DFT results

Within harmonic transition-state theory on rev-vdW-DF2, the elementary step Ru(cyclo[C(CHCH₃)CHCHCHCHCH])(CHD)* → Ru(CHD)* + cyclo[C(CHCH₃)CHCHCHCHCH]* over Ru(101̄1) (chd: 1,3-cyclohexadiene) (remark: this method missed its lab check on barriers; no saddle, and the path may rise further) is found to have a log10 of the forward rate constant in s⁻¹ (200 °C) of 9.8, a log10 of the forward rate constant in s⁻¹ (300 °C) of 10.3, a log10 of the forward rate constant in s⁻¹ (400 °C) of 10.6 and a log10 of the backward rate constant in s⁻¹ (300 °C, per site at unit coverages) of 7.2.

Within harmonic transition-state theory on rev-vdW-DF2, the dissociation of adsorbed SiH₃CH₃ into adsorbed SiH₂CH₃ and H on Cu(111) (remark: this method missed its lab check on barriers) is found to have a log10 of the forward rate constant in s⁻¹ (200 °C) of 12.6, a log10 of the forward rate constant in s⁻¹ (300 °C) of 12.7, a log10 of the forward rate constant in s⁻¹ (400 °C) of 12.7, a log10 of the backward rate constant in s⁻¹ (300 °C, per site at unit coverages) of 9.3 and a log10 of the reaction probability per collision from the gas (300 °C) of -0.2.

the surface reaction H₂O_ads → OH_ads + H_ads on CoSi(100), Co/Si termination was studied in harmonic transition-state theory on RPBE//rev-vdW-DF2, where its log10 of the forward rate constant in s⁻¹ (200 °C) equals 4.2, its log10 of the forward rate constant in s⁻¹ (300 °C) equals 5.6, its log10 of the forward rate constant in s⁻¹ (400 °C) equals 6.6, its log10 of the backward rate constant in s⁻¹ (300 °C, per site at unit coverages) equals 2.4 and its log10 of the reaction probability per collision from the gas (300 °C) equals -7.8.

Within harmonic transition-state theory on RPBE//rev-vdW-DF2, the reaction Ir(acac)3* → Ir(CH3C(O)CC(CH3)O)(acac)2* + H* on Ir(111) precovered with 1.9 acac per nm² (1.61 nm² cell, acac: acetylacetonate) (remark: the barrier may be too high, as the path starts above the reactants' lowest state; may be too fast, as any rise to the separated fragments isn't counted; the reactant is unbound in this method, so this means little) is found to have a log10 of the forward rate constant in s⁻¹ (200 °C) of -31.9, a log10 of the forward rate constant in s⁻¹ (300 °C) of -24.7 and a log10 of the forward rate constant in s⁻¹ (400 °C) of -19.5.

Within harmonic transition-state theory on RPBE//rev-vdW-DF2, the surface step MoBr₂* + H* → MoBr* + HBr* on the (321) face of molybdenum (remark: the path may rise further; only an estimate, as no saddle converged) is found to have a log10 of the forward rate constant in s⁻¹ (200 °C, per site at unit coverages) of -16.4, a log10 of the forward rate constant in s⁻¹ (300 °C, per site at unit coverages) of -10.8, a log10 of the forward rate constant in s⁻¹ (400 °C, per site at unit coverages) of -6.8 and a log10 of the backward rate constant in s⁻¹ (300 °C, per site at unit coverages) of 9.2.

the reaction cyclo[CH(SiCl)CHCHCHCH]* → (Cp)* + SiCl* on Ni/Si-terminated NiSi(010) (axes b < a < c) was studied in harmonic transition-state theory on r2SCAN+rVV10//rev-vdW-DF2 (remark: the same calculation in rev-vdW-DF2 missed its lab check on barriers), where its log10 of the forward rate constant in s⁻¹ (200 °C) equals 5.5, its log10 of the forward rate constant in s⁻¹ (300 °C) equals 6.9, its log10 of the forward rate constant in s⁻¹ (400 °C) equals 7.9 and its log10 of the backward rate constant in s⁻¹ (300 °C, per site at unit coverages) equals 4.0.

Within harmonic transition-state theory on optB88-vdW//rev-vdW-DF2, the Langmuir–Hinshelwood step H₂* + I* → HI* + H* on Si-terminated TaSi₂(101̄2) (remark: the same calculation in rev-vdW-DF2 missed its lab check on barriers; the surface itself rearranges) is found to have a log10 of the forward rate constant in s⁻¹ (200 °C, per site at unit coverages) of -4.3, a log10 of the forward rate constant in s⁻¹ (300 °C, per site at unit coverages) of -1.8 and a log10 of the forward rate constant in s⁻¹ (400 °C, per site at unit coverages) of -0.1.

SiCl₃F* → SiCl₂F* + Cl* on the Si-terminated (101̄1) surface of hexagonal MoSi₂ was studied in harmonic transition-state theory on r2SCAN+rVV10//rev-vdW-DF2 (remark: the same calculation in rev-vdW-DF2 missed its lab check on barriers), where its log10 of the forward rate constant in s⁻¹ (200 °C) equals 2.7, its log10 of the forward rate constant in s⁻¹ (300 °C) equals 4.3, its log10 of the forward rate constant in s⁻¹ (400 °C) equals 5.5, its log10 of the backward rate constant in s⁻¹ (300 °C, per site at unit coverages) equals -3.1 and its log10 of the reaction probability per collision from the gas (300 °C) equals -8.5.

loss of one H atom from adsorbed CHNH to the surface, forming HCN* and H*, on Si-terminated TiSi₂ (C54) (111) was studied in harmonic transition-state theory on RPBE//rev-vdW-DF2, where its log10 of the forward rate constant in s⁻¹ (200 °C) equals 2.2, its log10 of the forward rate constant in s⁻¹ (300 °C) equals 4.1, its log10 of the forward rate constant in s⁻¹ (400 °C) equals 5.5 and its log10 of the backward rate constant in s⁻¹ (300 °C, per site at unit coverages) equals 7.7.

the reaction SiCl₃I(a) → SiCl₃(a) + I(a) on δ-Ni₂Si(100), Ni termination, b < a < c axis convention was studied in harmonic transition-state theory on optB88-vdW//rev-vdW-DF2 (remark: the same calculation in rev-vdW-DF2 missed its lab check on barriers), where its log10 of the forward rate constant in s⁻¹ (200 °C) equals 8.9, its log10 of the forward rate constant in s⁻¹ (300 °C) equals 9.6, its log10 of the forward rate constant in s⁻¹ (400 °C) equals 10.2, its log10 of the backward rate constant in s⁻¹ (300 °C, per site at unit coverages) equals -4.4 and its log10 of the reaction probability per collision from the gas (300 °C) equals 0.0.

the reaction TiI4* + SiCl3* → TiI3* + SiCl3I* on Si-terminated TiSi(210) (axes b < c < a) was studied in harmonic transition-state theory on optB88-vdW//rev-vdW-DF2 (remark: the same calculation in rev-vdW-DF2 missed its lab check on barriers; close to its periodic image, so may depend on the cell's size; a lower path, on which other bonds change too, may exist; a much lower path may exist), where its log10 of the forward rate constant in s⁻¹ (200 °C, per site at unit coverages) equals -12.0, its log10 of the forward rate constant in s⁻¹ (300 °C, per site at unit coverages) equals -7.7, its log10 of the forward rate constant in s⁻¹ (400 °C, per site at unit coverages) equals -4.6 and its log10 of the backward rate constant in s⁻¹ (300 °C, per site at unit coverages) equals 5.2.

Within harmonic transition-state theory on optB88-vdW//rev-vdW-DF2, the dissociation of adsorbed PFO into adsorbed PF and O on Rh(111) (remark: the same calculation in rev-vdW-DF2 missed its lab check on barriers) is found to have a log10 of the forward rate constant in s⁻¹ (200 °C) of -1.3, a log10 of the forward rate constant in s⁻¹ (300 °C) of 1.2, a log10 of the forward rate constant in s⁻¹ (400 °C) of 2.9 and a log10 of the backward rate constant in s⁻¹ (300 °C, per site at unit coverages) of 2.1.